Simulation summary

Compound  Space group  System  Method  Remark  Result
monoclinic HfO2  P21/c  substitutional La impurity at the Hf site neighboring an interstitial H atom (La_Hf–H_i), spin-polarized, total moment 0 μB at charge state 0 and 1 μB at charge state -1  DFT-HSE06  one charge is never the lowest (negative U); such values missed their lab check  Franck–Condon energy EFC in final charge state 0, from the ground-state geometry of initial charge state -1 0.97 eV; SHR in charge state 0, from the geometry of charge state -1 24; ħΩ (charge 0, 0/-1 configuration coordinate) 34 meV; ħΩ (charge -1, 0/-1 configuration coordinate) 29 meV
Ge  -  Mo at a substitutional site (MoGe), spin-polarized, total moment 2 μB at charge state 0 and 1 μB at charge state -1  DFT-HSE06  the spin is unsure; such values missed their lab check  Franck–Condon energy EFC in final charge state 0, from the ground-state geometry of initial charge state -1 0.06 eV; SHR in charge state 0, from the geometry of charge state -1 3.3; ħΩ (charge 0, 0/-1 configuration coordinate) 20 meV; Franck–Condon energy EFC in final charge state -1, from the ground-state geometry of initial charge state 0 0.07 eV; SHR in charge state -1, from the geometry of charge state 0 3.2; ħΩ (charge -1, 0/-1 configuration coordinate) 20 meV
wurtzite GaN  P63mc  interstitial Pt, net spin 0 μB at charge +2 and 1 μB at charge +1  DFT-r2SCAN  such values missed their lab check  Franck–Condon energy EFC in final charge state +2, from the ground-state geometry of initial charge state +1 0.80 eV; SHR in charge state +2, from the geometry of charge state +1 40; ħΩ (charge +2, +2/+1 configuration coordinate) 17 meV; Franck–Condon energy EFC in final charge state +1, from the ground-state geometry of initial charge state +2 0.72 eV; SHR in charge state +1, from the geometry of charge state +2 36; ħΩ (charge +1, +2/+1 configuration coordinate) 16 meV
Si  -  Pt at a substitutional site (PtSi), spin-polarized, total moment 0 μB at charge state +2 and 1 μB at charge state +1  DD-r2SCAN  such values missed their lab check  Franck–Condon energy EFC in final charge state +2, from the ground-state geometry of initial charge state +1 0.11 eV; SHR in charge state +2, from the geometry of charge state +1 7.2; ħΩ (charge +2, +2/+1 configuration coordinate) 16 meV; Franck–Condon energy EFC in final charge state +1, from the ground-state geometry of initial charge state +2 0.12 eV; SHR in charge state +1, from the geometry of charge state +2 7.8; ħΩ (charge +1, +2/+1 configuration coordinate) 16 meV
monoclinic InGaZnO4  P2/m  substitutional S impurity at the O site (SO), cation-ordered structure, O site coordinated by 1 Ga + 3 In, average distance 2.15 Å, total magnetic moment 1 μB for q = +1 and 0 μB for q = 0, metastable configuration for q = +1  HISS  one charge is never the lowest (negative U); such values missed their lab check  Franck–Condon energy EFC in final charge state +1, from the ground-state geometry of initial charge state 0 0.85 eV; SHR in charge state +1, from the geometry of charge state 0 28; ħΩ (charge +1, +1/0 configuration coordinate) 25 meV; Franck–Condon energy EFC in final charge state 0, from the ground-state geometry of initial charge state +1 1.17 eV; SHR in charge state 0, from the geometry of charge state +1 35; ħΩ (charge 0, +1/0 configuration coordinate) 29 meV
4H-SiC  P63mc  substitutional Ag impurity at the Si site (AgSi), Si(h) site, total magnetization 2 μ_B (q = -1) and 1 μ_B (q = -2)  HISS  the spin is unsure; such values missed their lab check  Franck–Condon energy EFC in final charge state -1, from the ground-state geometry of initial charge state -2 0.30 eV; SHR in charge state -1, from the geometry of charge state -2 4.9; ħΩ (charge -1, -1/-2 configuration coordinate) 51 meV; Franck–Condon energy EFC in final charge state -2, from the ground-state geometry of initial charge state -1 0.31 eV; SHR in charge state -2, from the geometry of charge state -1 4.8; ħΩ (charge -2, -1/-2 configuration coordinate) 54 meV
monoclinic ZrO2  P21/c  substitutional Si impurity at the Zr site (SiZr), net spin moment: 0 μB for charge 0, 1 μB for charge -1, metastable defect configuration for charge -1  DD-r2SCAN  from an extrapolated curve; such values missed their lab check  Franck–Condon energy EFC in final charge state -1, from the ground-state geometry of initial charge state 0 0.76 eV; SHR in charge state -1, from the geometry of charge state 0 16
beta-Ga2O3  C2/m  vacancy of Ga, on the Ga site with 4 O neighbours at a mean 1.84 Å, net spin 2 μB at charge +1 and 1 μB at charge 0  HISS  the same atoms are lower as another defect; one charge is never the lowest (negative U); such values missed their lab check  Franck–Condon energy EFC in final charge state +1, from the ground-state geometry of initial charge state 0 1.48 eV; SHR in charge state +1, from the geometry of charge state 0 42; ħΩ (charge +1, +1/0 configuration coordinate) 31 meV; Franck–Condon energy EFC in final charge state 0, from the ground-state geometry of initial charge state +1 1.51 eV; SHR in charge state 0, from the geometry of charge state +1 42; ħΩ (charge 0, +1/0 configuration coordinate) 32 meV
cubic C  Fd-3m  Os at a substitutional site (OsC), spin-polarized, total moment 0 μB at charge state 0 and 1 μB at charge state -1  DFT-r2SCAN  one charge would lose its carrier to a band; such values missed their lab check  Franck–Condon energy EFC in final charge state 0, from the ground-state geometry of initial charge state -1 0.27 eV; SHR in charge state 0, from the geometry of charge state -1 9.3; ħΩ (charge 0, 0/-1 configuration coordinate) 29 meV; Franck–Condon energy EFC in final charge state -1, from the ground-state geometry of initial charge state 0 0.11 eV; SHR in charge state -1, from the geometry of charge state 0 4.7; ħΩ (charge -1, 0/-1 configuration coordinate) 23 meV
bixbyite In2O3  Ia-3  substitutional Be impurity at the In site (BeIn), at the In site with 6 O neighbors (average distance 2.19 Å), spin moment 2 μB in the +1 charge state and 1 μB in the 0 charge state  DFT-HSE06  the same atoms are lower as another defect; from an extrapolated curve; such values missed their lab check  Franck–Condon energy EFC in final charge state +1, from the ground-state geometry of initial charge state 0 0.97 eV; SHR in charge state +1, from the geometry of charge state 0 31
corundum (Al2O3)  -  substitutional Br impurity at the O site (BrO), net spin moment: 1 μB for charge +2, 0 μB for charge +1, metastable defect configuration for charge +1  DFT-r2SCAN  one charge is never the lowest (negative U); such values missed their lab check  Franck–Condon energy EFC in final charge state +2, from the ground-state geometry of initial charge state +1 0.80 eV; SHR in charge state +2, from the geometry of charge state +1 14; ħΩ (charge +2, +2/+1 configuration coordinate) 39 meV; Franck–Condon energy EFC in final charge state +1, from the ground-state geometry of initial charge state +2 1.06 eV; SHR in charge state +1, from the geometry of charge state +2 18; ħΩ (charge +1, +2/+1 configuration coordinate) 47 meV
beta-Si3N4  P63/m  nitrogen–silicon divacancy (VN–VSi), at the N site with 3 Si neighbors (average distance 1.73 Å), spin moment 2 μB in the +1 charge state and 1 μB in the 0 charge state  DFT-r2SCAN  such values missed their lab check  Franck–Condon energy EFC in final charge state +1, from the ground-state geometry of initial charge state 0 0.55 eV; SHR in charge state +1, from the geometry of charge state 0 9.0; ħΩ (charge +1, +1/0 configuration coordinate) 46 meV; Franck–Condon energy EFC in final charge state 0, from the ground-state geometry of initial charge state +1 0.68 eV; SHR in charge state 0, from the geometry of charge state +1 12; ħΩ (charge 0, +1/0 configuration coordinate) 48 meV
monoclinic HfZrO4  Pc  substitutional Y impurity at the Hf site (YHf), net spin moment: 2 μB for charge +1, 1 μB for charge 0, metastable defect configuration for charge 0  DD-r2SCAN  the same atoms are lower as another defect; from an extrapolated curve; such values missed their lab check  Franck–Condon energy EFC in final charge state +1, from the ground-state geometry of initial charge state 0 1.12 eV; SHR in charge state +1, from the geometry of charge state 0 35
zinc-blende SiGe  F-43m  substitutional S impurity at the Si site (SSi), ordered compound, not a random alloy, M_tot(q = +2) = 0 μB, M_tot(q = +1) = 1 μB  DFT-HSE06  such values missed their lab check  Franck–Condon energy EFC in final charge state +2, from the ground-state geometry of initial charge state +1 0.03 eV; SHR in charge state +2, from the geometry of charge state +1 1.2; ħΩ (charge +2, +2/+1 configuration coordinate) 27 meV; Franck–Condon energy EFC in final charge state +1, from the ground-state geometry of initial charge state +2 0.03 eV; SHR in charge state +1, from the geometry of charge state +2 1.2; ħΩ (charge +1, +2/+1 configuration coordinate) 27 meV
α-quartz SiO2  -  Si vacancy (VSi), net spin moment: 0 μB for charge 0, 1 μB for charge -1, metastable defect configuration for charge 0  DD-r2SCAN  may be a broken-symmetry spin state; one charge is never the lowest (negative U); such values missed their lab check  Franck–Condon energy EFC in final charge state 0, from the ground-state geometry of initial charge state -1 2.44 eV; Franck–Condon energy EFC in final charge state -1, from the ground-state geometry of initial charge state 0 1.84 eV
AlN  -  substitutional Y impurity at the Al site neighboring an Al vacancy (YAl–VAl), net spin moment: 2 μB for charge +1, 3 μB for charge 0, metastable defect configuration for charge 0  DD-r2SCAN  the same atoms are lower as another defect; a lower electronic state was found; such values missed their lab check  Franck–Condon energy EFC in final charge state +1, from the ground-state geometry of initial charge state 0 1.28 eV; SHR in charge state +1, from the geometry of charge state 0 27; ħΩ (charge +1, +1/0 configuration coordinate) 44 meV; Franck–Condon energy EFC in final charge state 0, from the ground-state geometry of initial charge state +1 1.25 eV; SHR in charge state 0, from the geometry of charge state +1 25; ħΩ (charge 0, +1/0 configuration coordinate) 45 meV
zinc-blende GaAs  F-43m  Mn on Ga's site, net spin 4 μB at charge 0 and 5 μB at charge -1  DD-r2SCAN  depends on the cell's size; such values missed their lab check  Franck–Condon energy EFC in final charge state 0, from the ground-state geometry of initial charge state -1 0.04 eV; SHR in charge state 0, from the geometry of charge state -1 2.3; ħΩ (charge 0, 0/-1 configuration coordinate) 14 meV; Franck–Condon energy EFC in final charge state -1, from the ground-state geometry of initial charge state 0 0.05 eV; SHR in charge state -1, from the geometry of charge state 0 2.5; ħΩ (charge -1, 0/-1 configuration coordinate) 16 meV
wurtzite ZnO  P63mc  Rh on Zn's site, net spin 1 μB at charge +2 and 2 μB at charge +1  DFT-HSE06  such values missed their lab check  Franck–Condon energy EFC in final charge state +2, from the ground-state geometry of initial charge state +1 0.94 eV; SHR in charge state +2, from the geometry of charge state +1 25; ħΩ (charge +2, +2/+1 configuration coordinate) 33 meV; Franck–Condon energy EFC in final charge state +1, from the ground-state geometry of initial charge state +2 1.05 eV; SHR in charge state +1, from the geometry of charge state +2 28; ħΩ (charge +1, +2/+1 configuration coordinate) 33 meV